Simulation summary

Crystal & Space group & System & Method & Remark & Result \\
\hline
orthorhombic AlZnTi$_{3}$ & Cmcm & - & vdW-DF-cx & - & average DOS within approximately ±0.2 eV of the Fermi level 1.002 states/eV per atom \\
orthorhombic Au$_{2}$Sr$_{2}$Sb & Immm & - & r2SCAN+SOC & - & average DOS within approximately ±0.2 eV of the Fermi level 0.419 states/eV per atom \\
(0 0 1)-oriented tetragonal Zn$_{2}$La$_{4}$O surface & I4/mmm & 21.8 Å thin film & GAM & - & average DOS within approximately ±0.2 eV of the Fermi level 1.125 states/eV per atom \\
CoCu6Al & R-3m & - & HISS & - & average DOS within approximately ±0.2 eV of the Fermi level 0.224 states/eV per atom; degree of spin polarisation around E$_{F}$ 2.01 %; largest on-site spin moment 1.948 μ_B \\
(1 1 0)-oriented cubic SnVNbTi surface & F-43m & 9.1 Å thin film & GAM & doubtful & average DOS within approximately ±0.2 eV of the Fermi level 0.795 states/eV per atom; degree of spin polarisation around E$_{F}$ -26.69 %; largest on-site spin moment 2.039 μ_B \\
Zr3FeCu & C2/m & (110) surface, 9.1 Å film & HSE06 & - & average DOS within approximately ±0.2 eV of the Fermi level 0.637 states/eV per atom \\
Pt$_{4}$Co & - & (10-11)-oriented film, roughly 7 Å in thickness, corresponding to a {733} face of the cubic parent & vdW-DF-cx & - & average DOS within approximately ±0.2 eV of the Fermi level 1.533 states/eV per atom; degree of spin polarisation around E$_{F}$ -16.93 %; largest on-site spin moment 1.954 μ_B \\
(1 1 0)-oriented tetragonal Al$_{5}$Ni$_{2}$Co$_{2}$Ru surface & P4mm & 6.2 Å thin film & HSE06 & - & average DOS within approximately ±0.2 eV of the Fermi level 0.293 states/eV per atom; degree of spin polarisation around E$_{F}$ 2.25 %; largest on-site spin moment 1.725 μ_B \\
monoclinic Zr$_{2}$HfSe$_{2}$Te$_{4}$ & Cm & - & LDA & - & average DOS within approximately ±0.2 eV of the Fermi level 0.244 states/eV per atom \\
InNiY$_{2}$ & - & (110)-oriented film, about 7 Å thick, orientation given in the ordered crystal's axes, with aluminum in place of the outermost indium & HSE06 & - & average DOS within approximately ±0.2 eV of the Fermi level 0.625 states/eV per atom \\
orthorhombic W$_{4}$Ti$_{3}$ & Fmm2 & - & HSE06 & - & average DOS within approximately ±0.2 eV of the Fermi level 0.812 states/eV per atom \\
(1 0 0)-oriented tetragonal Ga$_{2}$Zn$_{2}$Y surface & I4/mmm & 6.1 Å thin film & r2SCAN+D3(BJ)-ATM & doubtful & average DOS within approximately ±0.2 eV of the Fermi level 0.477 states/eV per atom \\
Hf4SiP & P4/mcc & (101) surface, 10.1 Å film & PBEsol & - & average DOS within approximately ±0.2 eV of the Fermi level 0.604 states/eV per atom \\
Ca5Ag4Zn & P4/mmm & (110) surface, 7.8 Å film & r²SCAN & doubtful & average DOS within approximately ±0.2 eV of the Fermi level 0.702 states/eV per atom \\
(0 1 0)-oriented orthorhombic Ga$_{2}$Ca$_{3}$Ge$_{2}$ surface & Immm & 8.9 Å thin film & PBEsol & - & average DOS within approximately ±0.2 eV of the Fermi level 0.514 states/eV per atom \\
(1 0 0)-oriented tetragonal RuLa$_{5}$Se$_{4}$ surface & I4/m & 9.5 Å thin film & r²SCAN & - & average DOS within approximately ±0.2 eV of the Fermi level 0.651 states/eV per atom \\
(1 1 0)-oriented B2 RuV surface & - & 16.8 Å thin film & r²SCAN & - & average DOS within approximately ±0.2 eV of the Fermi level 1.329 states/eV per atom \\
LaAgCu & C2/m & (100) surface, 8.1 Å film & PBEsol & - & average DOS within approximately ±0.2 eV of the Fermi level 0.882 states/eV per atom \\
(1 0 0)-oriented orthorhombic Au$_{3}$Lu surface & Pmmn & 4.9 Å thin film & r2SCAN+rVV10 & - & average DOS within approximately ±0.2 eV of the Fermi level 0.289 states/eV per atom \\
Ag$_{3}$Pt$_{2}$ & - & (110)-oriented film, t$_{film}$ ≈ 9 Å, surface ∥ parent {210}_cubic, outermost Ag → Li & r²SCAN & - & average DOS within approximately ±0.2 eV of the Fermi level 0.544 states/eV per atom \\
Pd3Se & Cmcm & (100) surface, 7.7 Å film & HISS & - & average DOS within approximately ±0.2 eV of the Fermi level 0.239 states/eV per atom \\
hexagonal Ru$_{3}$Cr & P-6m2 & - & PBEsol & - & average DOS within approximately ±0.2 eV of the Fermi level 0.962 states/eV per atom; avg. Fermi velocity v$_{F}$ 4.425 10⁵ m/s \\
(1 0 0)-oriented tetragonal CrV$_{8}$ surface & I4/mmm & 8.8 Å thin film & r²SCAN & - & average DOS within approximately ±0.2 eV of the Fermi level 1.085 states/eV per atom \\
(11-20)-oriented rhombohedral NiRhSi$_{4}$ surface & R-3m & 7.8 Å thin film & HSE06 & - & average DOS within approximately ±0.2 eV of the Fermi level 0.287 states/eV per atom \\
Ru6Pt & C2/m & (100) surface, 13.3 Å film & r²SCAN & - & average DOS within approximately ±0.2 eV of the Fermi level 1.150 states/eV per atom \\
Sc4TiSb5 & I4/mmm & (110) surface, 11.5 Å film & HSE06 & - & average DOS within approximately ±0.2 eV of the Fermi level 0.289 states/eV per atom \\
(1 1 0)-oriented orthorhombic Zn$_{2}$YGe$_{2}$ surface & Cmcm & 7.8 Å thin film & PBEsol & - & average DOS within approximately ±0.2 eV of the Fermi level 0.472 states/eV per atom \\
(0 0 1)-oriented orthorhombic CuPd$_{6}$Fe$_{2}$ surface & Fmmm & 11.6 Å thin film & PBEsol & - & average DOS within approximately ±0.2 eV of the Fermi level 0.787 states/eV per atom; degree of spin polarisation around E$_{F}$ -61.87 %; largest on-site spin moment 3.378 μ_B \\
ZrAuGa & Pnma & (110) surface, 3.4 Å film & HSEsol+SOC & - & average DOS within approximately ±0.2 eV of the Fermi level 0.470 states/eV per atom \\
EuFe$_{2}$P$_{2}$(1 0 1) surface & I4/mmm, no. 139 & 10.6 Å film & r²SCAN & - & average DOS within approximately ±0.2 eV of the Fermi level 0.611 states/eV per atom; degree of spin polarisation around E$_{F}$ 48.71 % \\
tetragonal Pt$_{2}$HfMgSr & I-4m2 & - & HSE06 & - & average DOS within approximately ±0.2 eV of the Fermi level 0.497 states/eV per atom \\
(1 1 0)-oriented half-Heusler PtYbSb surface & - & 6.9 Å thin film & HSE06 & - & average DOS within approximately ±0.2 eV of the Fermi level 0.694 states/eV per atom \\